According to DFT-LDA, Mg2Cd4S3Se3 [P3m1, No. 156] (+1% (0001) biaxial strain) (remark: doubtful: the cell may not be fully relaxed) has a calculated E_g of 0.95 eV.

At the DFT (r2SCAN) level, Y6C2NO3 [C2/m, No. 12] (under 6 GPa pressure) shows a lowest zone-center optical phonon frequency (negative if imaginary) of 150.0 1/cm.

At the TM level, Nb2CuCS2 [P3m1, No. 156] (-0.5% (11-20) biaxial strain) shows a calculated E_g of 0.00 eV.

According to DFT (PBEsol), Rb2PbSe2O8 [R-3m, No. 166] has a m_e* of 0.61 m₀.

At the hybrid DFT (HSE06) level, RuPt2Ag [P4/mmm, No. 123] shows a DOS within ~0.2 eV of E_F of 0.712 states/eV per atom and a mean carrier speed at the Fermi energy of 4.655 10⁵ m/s.

At the DFT (PBEsol) level, Ru4RhAl5 [P4/m, No. 83] shows a lowest zone-center optical phonon frequency (negative if imaginary) of 135.3 1/cm, a basal-plane ρ_e-ph at 300 K of 10.78 micro-ohm cm, an e-ph resistivity at 300 K (I ∥ c) of 7.338 micro-ohm cm, an electron-phonon coupling strength λ of 0.302 and an electron MFP at 300 K of 9.778 nm.

According to DFT (PBEsol), LiCuAl2S4 [I-4, No. 82] has a Debye temperature Θ_D from the average sound velocity of 398.1 K.

At the PET-OMat-S (machine-learned potential) level, AgNiZn2 [P4/mmm, No. 123] shows a volume per atom of 14.0 Å³ per atom.

At the hybrid DFT (HSE06) level, Sr2NbSnO6 [I4/m] shows a formation energy from the elements of -2.49 eV/atom.

According to WC, AgSbSn [Amm2, No. 38] has a DOS within ~0.2 eV of E_F of 0.371 states/eV per atom, a mean carrier speed at the Fermi energy of 9.864 10⁵ m/s, an isotropically averaged Drude plasma energy of 7.337 eV and a directionally averaged resistivity–mean free path product of 10.87 10⁻¹⁶ Ω m².

At the DFT (PBEsol) level, ordered Cd0.8Hg0.2S [R3m, No. 160] (remark: doubtful: two programs disagree under PBEsol) shows a c-axis lattice thermal conductivity at 300 K of 2.082 W m-1 K-1.

According to rMS-RPBEl, Na2Pd3Se4 [Fmmm] has a directionally averaged hole effective mass (harmonic mean) of 0.606 m₀.

According to hybrid DFT (HSE06), Cs2SbOCl5 [I4mm, No. 107] has a m_e* of 0.76 m₀.

At the hybrid DFT (HSE06) level, Nb2Cu [I4/mcm, No. 140] shows a formation energy from the elements of 0.15 eV/atom.

At the PET-OMat-S (machine-learned potential) level, MgRh5 [R32, No. 155] (+1.2% (0001) biaxial strain) shows a lowest zone-center optical phonon frequency (negative if imaginary) of 82.77 1/cm.

According to DFT (r2SCAN), Sn3Pb5O12 [P1, No. 1] has a volume per atom of 14.9 Å³ per atom.

At the r²SCAN+SOC level, VWN [Imma, No. 74] shows a calculated E_g of 0.00 eV.

According to DFT (PBEsol), lanthanum orthovanadate [I4_1/a, No. 88] (initial symmetry I41/a) has a transverse elastic wave velocity in the polycrystal of 2.977 km/s and a Debye temperature Θ_D from the average sound velocity of 421.5 K.

According to PET-MAD-S 1.6 (machine-learned potential), Al2GeTe [I-42d] has an elastic stiffness coefficient c44 of 42.36 GPa, a VRH Poisson's ratio of 0.264, an isotropic aggregate V_P of 4.991 km/s, a transverse elastic wave velocity in the polycrystal of 2.827 km/s and a Debye temperature Θ_D from the average sound velocity of 313.9 K.

At the mTASK level, BaSrI2Br2 [Pmn2_1, No. 31] shows a m_e* of 0.58 m₀.

According to DFT (r2SCAN), CuAu-type copper indium disulfide (-1% (001) biaxial strain) has a strain energy of 1.070 meV/atom and a mean in-plane stress σ_∥ (positive = tensile) of -0.817 GPa.

At the DFT (PBEsol) level, ScAu4In [Cmmm] shows a lowest zone-center optical phonon frequency (negative if imaginary) of 26.73 1/cm, an electron-phonon coupling strength λ of 0.283 and an electron MFP at 300 K of 11.24 nm.

According to PET-OMat-S (machine-learned potential), SiGe2 [Pnnm, No. 58] has a volume per atom of 18.7 Å³ per atom.

At the DFT (r2SCAN) level, Al3PN2 [P3m1, No. 156] shows a formation energy from the elements of -0.99 eV/atom.